{"compound": "Pb4SSe3", "space_group": "Imm2", "system": "neutral Pb-on-Se antisite (site 2 of 2), 32-atom cell", "method": "r²SCAN", "remark": "doubtful: the moment doesn't fit the electron count, so bands are partly filled on this k-mesh", "net spin moment of the cell [μB]": 0.645, "largest spin moment on one atom [μB]": 0.109}
{"compound": "ilmenite magnesium titanium trioxide", "system": "Er_Ti, 1 in 8", "method": "GGA-PBEsol", "net spin moment of the cell [μB]": 4, "largest spin moment on one atom [μB]": 3.103}
{"compound": "scheelite-type BaWO4", "space_group": "I41/a", "system": "Gd substituting for Ba, 25% Gd", "method": "HSE12s", "net spin moment of the cell [μB]": 6, "largest spin moment on one atom [μB]": 6.968}
{"compound": "antiperovskite Sr3SnO", "space_group": "Pm-3m", "system": "Se substituting for Sn, 1 in 8", "method": "HSEsol", "net spin moment of the cell [μB]": 1.996, "largest spin moment on one atom [μB]": 0.024}
{"compound": "monoclinic lutetium monosilicate (Lu₂SiO₅)", "space_group": "P2₁/c", "system": "Cu_Si, 1 in 4", "method": "r²SCAN+rVV10", "net spin moment of the cell [μB]": 3, "largest spin moment on one atom [μB]": 1.049}
{"compound": "hexagonal SrAgP", "space_group": "P6₃/mmc", "system": "Ge_P, 1 in 8", "method": "TASK", "remark": "doubtful: the moment doesn't fit the electron count, so bands are partly filled on this k-mesh", "net spin moment of the cell [μB]": 0.550, "largest spin moment on one atom [μB]": 0.107}
{"compound": "orthorhombic ordered Na₂AgP₀.₅Sb₀.₅", "space_group": "Amm2", "system": "Si_Sb, 1 in 4", "method": "r²SCAN", "net spin moment of the cell [μB]": 1, "largest spin moment on one atom [μB]": 0.247}
{"compound": "tetragonal LiSr₂AgO₄", "space_group": "P4/mmm", "system": "Ag_Li⁰, 32-atom cell", "method": "r²SCAN", "remark": "doubtful", "net spin moment of the cell [μB]": 0.222, "largest spin moment on one atom [μB]": 0.078}
{"compound": "Mn3Sn2Se2", "space_group": "R-3m", "system": "As substituting for Sn (12-fold site), 1 in 8", "method": "HSE", "net spin moment of the cell [μB]": 39.08, "largest spin moment on one atom [μB]": 3.518}
{"compound": "tetragonal BeAg₂SnS₄", "space_group": "I4̄", "system": "substitutional vanadium impurity at the tin site, 1 in 4", "method": "GGA-PBEsol", "net spin moment of the cell [μB]": 1, "largest spin moment on one atom [μB]": 0.925}
{"compound": "hexagonal Bi₂Ge₃O₉", "space_group": "P6₃/m", "system": "As_O (next to 1 Ge), 1 in 18", "method": "r²SCAN", "net spin moment of the cell [μB]": 1, "largest spin moment on one atom [μB]": 0.392}
{"compound": "rhombohedral tellurium(VI) oxide (TeO₃)", "space_group": "R3̄c", "system": "Lu_Te, 12.5% Lu", "method": "HLE17", "net spin moment of the cell [μB]": 3, "largest spin moment on one atom [μB]": 0.326}
{"compound": "trigonal Cd₃Zn₃S₄Te₂", "space_group": "P3m1", "system": "Ag_Zn (site 3 of 3), 1 in 12", "method": "GGA-PBEsol", "remark": "doubtful: the moment doesn't fit the electron count, so bands are partly filled on this k-mesh", "net spin moment of the cell [μB]": 0.545, "largest spin moment on one atom [μB]": 0.083}
{"compound": "triclinic CaGe₂O₅", "space_group": "P1̄", "system": "Re_Ge (site 1 of 3), 1 in 8", "method": "mBEEF", "net spin moment of the cell [μB]": 3, "largest spin moment on one atom [μB]": 2.402}
{"compound": "triclinic CsMnTe₂", "space_group": "P1̄", "system": "Liᵢ⁰, 32-atom cell", "method": "r²SCAN", "remark": "doubtful", "net spin moment of the cell [μB]": 0.333, "largest spin moment on one atom [μB]": 4.285}
{"compound": "Sr2AlNbO6", "space_group": "Fm-3m", "system": "Ge substituting for Al, 1 in 4", "method": "HSE", "remark": "doubtful", "net spin moment of the cell [μB]": 0.500, "largest spin moment on one atom [μB]": 0.172}
{"compound": "hexagonal chromium disilicide", "system": "Cl_Si, 1 in 18", "method": "BEEF-vdW", "net spin moment of the cell [μB]": 0.985, "largest spin moment on one atom [μB]": 0.635}
{"compound": "KFeSSe", "space_group": "P2", "system": "neutral Fe vacancy (site 2 of 2), 48-atom cell", "method": "r²SCAN", "net spin moment of the cell [μB]": 4, "largest spin moment on one atom [μB]": 3.381}
{"compound": "trigonal Ba₃SrFe₂O₉", "space_group": "P3̄m1", "system": "V_Fe⁰, 45-atom cell", "method": "PBEsol+SOC", "remark": "not the ground state", "net spin moment of the cell [μB]": 19.99, "largest spin moment on one atom [μB]": 2.249, "largest orbital moment on one atom, in size [μB]": 0.006}
{"compound": "hexagonal ordered W₀.₅Mo₀.₅Se₂", "space_group": "P6̄m2", "system": "Fe_W, 1 in 4", "method": "r²SCAN+rVV10", "net spin moment of the cell [μB]": 2, "largest spin moment on one atom [μB]": 2.552}
{"compound": "rhombohedral YTl₂InBr₆", "space_group": "R3", "system": "Cd_In, 1 in 4", "method": "GGA-PBEsol", "remark": "doubtful: the moment doesn't fit the electron count, so bands are partly filled on this k-mesh", "net spin moment of the cell [μB]": 0.750, "largest spin moment on one atom [μB]": 0.315}
{"compound": "M-yttrium orthotantalate", "system": "As_O (3-fold site), 1 in 16", "method": "OFR2", "net spin moment of the cell [μB]": 1}
{"compound": "tetradymite (Bi₂Te₂S)", "space_group": "R3̄m", "system": "Er_Bi, 1 in 14", "method": "rVV10", "net spin moment of the cell [μB]": 2.926, "largest spin moment on one atom [μB]": 2.715}
{"compound": "stannite Cu2ZnGeS4", "space_group": "I-42m", "system": "Cr substituting for Zn, 1 in 5", "method": "r²SCAN", "net spin moment of the cell [μB]": 4, "largest spin moment on one atom [μB]": 3.447}
{"compound": "orthorhombic ditantalum pentoxide (Ta₂O₅)", "space_group": "Pmmn", "system": "Al_Ta, 25% Al", "method": "r²SCAN", "net spin moment of the cell [μB]": 2, "largest spin moment on one atom [μB]": 0.969}
{"compound": "orthorhombic Cs₂As₃", "space_group": "Fmmm", "system": "Asᵢ⁰, 30-atom cell", "method": "r²SCAN+D4", "net spin moment of the cell [μB]": 1, "largest spin moment on one atom [μB]": 0.141}
{"compound": "rock-salt zinc monoxide", "system": "N_O, 25% N", "method": "r²SCAN", "remark": "doubtful: the moment doesn't fit the electron count, so bands are partly filled on this k-mesh", "net spin moment of the cell [μB]": 0.731, "largest spin moment on one atom [μB]": 0.297}
{"compound": "CaBi2TiO6", "space_group": "R3", "system": "Hf substituting for Bi (3-fold site), 1 in 6", "method": "r²SCAN", "net spin moment of the cell [μB]": 1, "largest spin moment on one atom [μB]": 0.394}
{"compound": "HgC4N2H4Br2", "space_group": "C2/m", "system": "neutral Br vacancy, 26-atom cell", "method": "r²SCAN+D3(BJ)", "net spin moment of the cell [μB]": 1, "largest spin moment on one atom [μB]": 0.270}
{"compound": "cubic Rb₂LiInF₆", "space_group": "Fm3̄m", "system": "V_Rb⁰, 40-atom cell", "method": "GGA-PBEsol", "net spin moment of the cell [μB]": 0.996, "largest spin moment on one atom [μB]": 0.045}
{"compound": "tetragonal Sr₂CrTaO₆", "space_group": "I4/m", "system": "In_Sr, 1 in 8", "method": "r²SCAN+rVV10", "remark": "not the ground state", "net spin moment of the cell [μB]": 11, "largest spin moment on one atom [μB]": 2.484}
{"compound": "La2Sn2O7", "space_group": "Fd-3m", "system": "Rh substituting for Sn, 1 in 8", "method": "MS1", "net spin moment of the cell [μB]": 1, "largest spin moment on one atom [μB]": 0.714}